When NiBi3 (Im-3) is calculated with r²SCAN+rVV10, the states at the Fermi level per eV per atom of its element (Ni 3d) is 0.68, the states at the Fermi level per eV per atom of its element (Bi 6s) is 0.083 and the states at the Fermi level per eV per atom of its element (Bi 6p) is 0.48.
We ran r²SCAN on Cs2Cu2ThTe4 (C2/m) and found that its r2SCAN gap without the coupling is 0.67 eV.